Simulation summary

r2SCAN ΔSCF run on amorphous In-Ga-Zn oxide (In:Ga:Zn = 2:1:2), O atom (neighbours Zn at 1.93 Å (which has 4 O), Zn at 1.98 Å (4 O), Zn at 2.00 Å (4 O), In at 2.11 Å (5 O); 2.29 Å from the defect) at an O vacancy (charge +2; the missing O was bonded to 1 Ga and 3 Zn; nearest metals Ga at 1.8 Å, Zn at 2.0 Å, Zn at 2.2 Å, Zn at 2.7 Å and In at 3.6 Å) (remark: not checked against measurements; a learned potential made the glass; without the cell's charged background, about 0.2 eV higher per unit of positive charge) finished: O 1s core-level binding energy shift relative to the O average in the defect-free film = 0.35 eV
HSE06 ΔSCF on r2SCAN geometries run on amorphous Ga-Zn oxide (Ga:Zn = 2:1), O atom (of a hydroxyl; neighbours Ga at 1.89 Å (which has 4 O), Ga at 1.89 Å (4 O); H at 1.048 Å; 1.05 Å from the defect) at interstitial H (charge +1; as a hydroxyl; nearest metals Ga at 2.2 Å, Ga at 2.3 Å, Ga at 2.6 Å, Ga at 2.8 Å and Ga at 3.4 Å) (remark: a learned potential made the glass; without the cell's charged background, about 0.2 eV higher per unit of positive charge) finished: O 1s core-level binding energy shift relative to the O average in the defect-free film = 0.95 eV
PBEsol ΔSCF on r2SCAN geometries run on monoclinic HfO2(010) between W(110) electrodes with 5.6 more O per nm², O atom (bonded to 1 Hf at 2.11 Å and 3 W at 2.12 to 2.18 Å; 2.8 Å from the defect's centre; 1.2 Å outside the electrode's outer plane) at a W vacancy (in the electrode's outer plane) in a stack (remark: atoms' shifts narrowly missed their lab check; one small model of the interface) finished: O 1s core-level shift (CLS) referenced to the same atom in the defect-free cell = 0.80 eV, O 1s binding-energy shift excluding final-state screening, vs. the same atom with no defect = 0.94 eV, core-hole screening contribution to the O 1s shift with respect to the same atom in the absence of the defect = -0.14 eV
LAK ΔSCF on r2SCAN geometries run on Ga2O3 (amorphous), O atom (neighbours Ga at 1.82 Å (which has 4 O), Ga at 1.90 Å (5 O), Ga at 1.97 Å (5 O)), defect-free quenched configuration #3 (remark: not checked against measurements; a learned potential made the glass) finished: O 1s core-level binding energy shift relative to the O average in the defect-free film = -0.27 eV
PBEsol ΔSCF on r2SCAN geometries run on baddeleyite (zirconium oxide), zirconium-site silicon, charge 0, atom: O with 3 Zr at 2.09 to 2.15 Å, 3.0 Å from the defect (remark: such values missed their lab check) finished: O 1s BE shift referenced to the same crystallographic site in the pristine host = -0.69 eV, O 1s core-level binding energy shift relative to the average over O sites in the perfect crystal = -0.47 eV
r2SCAN ΔSCF run on amorphous InGaZnO4, O atom (neighbours Ga at 1.85 Å (which has 4 O), In at 2.08 Å (3 O), In at 2.26 Å (6 O); 3.91 Å from the defect) at an O vacancy holding one H (charge -1; as H on metal; the missing O was bonded to 1 In and 3 Zn; nearest metals Zn at 1.7 Å, Zn at 1.9 Å, Zn at 2.6 Å, In at 3.1 Å and Ga at 3.3 Å) (remark: not checked against measurements; a learned potential made the glass; metals trap two of the electrons, and in HSE06 such forms are almost never as stable as charge +1; without the cell's charged background, about 0.2 eV higher per unit of positive charge) finished: O 1s core-level binding energy shift relative to the O average in the defect-free film = -0.98 eV
r2SCAN ΔSCF run on TiN(001)/a-Ta2O5/TiN(001) (+5.2 O/nm²), O atom (bonded to 1 Ti at 1.83 Å and 1 Ta at 1.86 Å with an angle of 121°; 1.8 Å into the amorphous Ta2O5 from the electrode's outer plane) in a stack (remark: atoms' shifts narrowly missed their lab check; one small model of the interface; the shift's zero is unsure by a few tenths of an eV) finished: O 1s CLS vs. mean BE in a-Ta2O5 at 3–5.5 Å from the metal = -0.65 eV
r2SCAN ΔSCF run on amorphous oxide of Ga and Zn in the atomic ratio 1:5, O atom (of a hydroxyl; neighbours Zn at 2.00 Å (which has 4 O), Zn at 2.11 Å (4 O), Zn at 2.14 Å (4 O); H at 0.972 Å; 0.97 Å from the defect) at interstitial H (charge +1; as a hydroxyl; nearest metals Zn at 2.4 Å, Zn at 2.5 Å, Zn at 2.5 Å, Zn at 2.6 Å and Zn at 2.6 Å) (remark: a learned potential made the glass; without the cell's charged background, about 0.2 eV higher per unit of positive charge) finished: O 1s core-level binding energy shift relative to the O average in the defect-free film = 1.47 eV